Simulation summary

perturbation theory (r2SCAN) gives CuAgAsP₃ (P2₁/c, monoclinic) an electronic permittivity, as AMSET was given it of 15.1.
r2SCAN predicts that Ag₂ZnGeTe₄ (I4̄, tetragonal) has a shear modulus of 17 GPa and a Young's modulus of 45 GPa.
r2SCAN predicts that Ag3In2AlO6 (C2/m) has a net moment of 0.00 μB per atom.
HSE06 gives magnesium gallium telluride (MgGa₂Te₄) (I4̄, tetragonal) a theoretical band gap of 2.18 eV.
r2SCAN gives nickel germanide (Ni₃Ge) (I4/mmm, tetragonal) a shear modulus of 73 GPa and a Young's modulus of 198 GPa.
r2SCAN gives Sc₄MgHfOs₄ intermetallic (P4/mmm, tetragonal) an energy of formation of -0.48 eV per atom.
Boltzmann transport at a constant relaxation time (r2SCAN's bands fitted to HSE06's, with spin-orbit coupling) gives PtN2 (Pa-3) (temperature: 600, bands: hse06, doping: 21) a Seebeck coefficient with 10²¹ holes per cm³ at 600 K from the bands alone of 109 μV/K, a conductivity mass with 10²¹ holes per cm³ at 600 K of 0.42 mₑ, a complexity factor with 10²¹ holes per cm³ at 600 K of 10.5, a peak power factor with holes at 600 K for 10 fs of 80.4 μW/(cm K²), a peak power factor with holes at 600 K for 10 fs along the best axis of 80.4 μW/(cm K²) and a ratio of the best axis's peak power factor with holes at 600 K to the worst axis's at that doping of 1.0.
r2SCAN gives magnesium cobalt hydride (Mg₂CoH₆) (P4₂/mnm, tetragonal) a volume of 8.4 Å³ per atom.
r2SCAN predicts that zirconium niobium oxide (ZrNb₃O₈) (P4̄m2, tetragonal) has an energy of formation of -2.96 eV per atom.
vdW-DF-cx predicts that Ga2Se5 (I4/m) has a density of 5.31 g/cm³ and an energy above competing phases of 17 meV/atom.
r2SCAN+U predicts that manganese rhodium oxide (Mn₄Rh₃O₁₄) (P4₂/mnm, tetragonal) has a volume of 9.8 Å³ per atom.
strained cells' stresses (r2SCAN) gives Bi₆TeO₁₂ (R3̄, rhombohedral) (temperature: 900, bands: hse06, carriers: electrons, doping: 19) a longitudinal modulus, as AMSET was given it of 105 GPa.
r2SCAN predicts that Bi2MgSnSeS4 (P3m1) has a volume of 25.2 Å³ per atom.
an optimally tuned hybrid (PBE-based) gives Cu5Ga2Al3O10 (R-3m) a tuned share of exact exchange at short range of 27.8 % and a spread of the Wannier function that it's tuned on of 0.71 Å².
r2SCAN+U predicts that the (111̄) Ba₂NiTeO₆ surface (C2/m, monoclinic) has a surface energy of 0.82 J/m².
r2SCAN+rVV10 gives Ag3Pb2Si3P6 (I-43m) an energy of formation of -0.13 eV per atom.
r2SCAN predicts that TlCuCd2Sb2Se6 (I-42m) has a volume of 28.5 Å³ per atom.
r2SCAN's bands fitted to HSE06's (with spin-orbit coupling) predicts that Zn₂AuInSn₂Te₈ (P4̄, tetragonal) (temperature: 600, bands: hse06, carriers: electrons, doping: 19) has a band gap of the bands used, in HSE06 with spin-orbit coupling of 0.83 eV.
r2SCANh gives MgGa₆Al₅Nb₃O₂₄ (Cm, monoclinic) a net moment of 0.00 μB per atom.
r2SCAN predicts that PbSc3Te6 (R-3) has an energy above competing phases of 55 meV/atom.
Boltzmann transport at a constant relaxation time (r2SCAN's bands fitted to HSE06's, with spin-orbit coupling) predicts that scandium indium selenide (ScInSe₂) (R3̄m, rhombohedral) (temperature: 600, bands: hse06, doping: 19) has a Seebeck coefficient with 10¹⁹ holes per cm³ at 600 K from the bands alone of 212 μV/K, a conductivity mass with 10¹⁹ holes per cm³ at 600 K of 0.22 mₑ, a complexity factor with 10¹⁹ holes per cm³ at 600 K of 1.2, a peak power factor with holes at 600 K for 10 fs of 6.6 μW/(cm K²), a peak power factor with holes at 600 K for 10 fs along the best axis of 12.5 μW/(cm K²) and a ratio of the best axis's peak power factor with holes at 600 K to the worst axis's at that doping of 3.4.
r2SCAN, quasi-harmonic to first order gives Hf2Ir5Be2Al (P4/mbm) a mean linear thermal expansion at 300 K by r2SCAN of 7.1 10⁻⁶/K, a mean linear thermal expansion from 300 to 1000 K by r2SCAN of 7.8 10⁻⁶/K, a mean Grüneisen parameter at 300 K by r2SCAN of 1.97 and a thermal pressure coefficient at 300 K by r2SCAN of 5.12 MPa/K.
DD-r2SCANH with spin-orbit coupling gives magnesium zinc fluoride (Mg₂ZnF₆) (Pnnm, orthorhombic) an excess of the least direct gap over the band gap by DD-r2SCANH of 0.00 eV.
r2SCAN+rVV10 predicts that a (201)-oriented surface of lutetium sulfide (LuS₂) (Pnma, orthorhombic) (alt. termination) has a surface energy of 0.71 J/m².